Pb3CdTe4 (#166) by hybrid DFT (HSE06) => lattice constant a 4.532 angstrom, c-axis lattice parameter 44.30 angstrom, volumetric mass density 7.866 g/cm^3, mean distance to the closest neighbouring atom 3.178 angstrom, shortest Pb–X distance (X in the first shell) 3.235 angstrom, maximum distance from Pb to its first-shell neighbors 3.259 angstrom
magnesium hexafluorotitanate (#225) by RPA@r2SCAN => ΔH_f -3.60 eV atom⁻¹
Nb5Te4 (#87), -0.5% biaxial strain in the (001) plane by DFT (r2SCAN) => density of states within about 0.2 eV of the Fermi energy 0.581 states/eV per atom, E_strained − E_unstrained 0.652 meV per atom, average of the two in-plane principal stresses (tension taken as positive) -0.810 GPa
scandium niobate (#88) by DFT (PBEsol) => ΔH_f -3.15 eV atom⁻¹
NbV4Co (#216) by DFT (r2SCAN) => lattice constant a 6.962 angstrom, volumetric mass density 6.999 g/cm^3, mean distance to the closest neighbouring atom 2.586 angstrom
HfVS3Se (#6) by BEEF-vdW => magnetic moment per atom 0.17 μB per atom
ordered YAs0.5Sb0.5 (#166) by GAM => ΔH_f -0.76 eV atom⁻¹
GaSF (#156), at 0.5 GPa by vdW-DF2 => mean atomic volume 20.7 Å³ per atom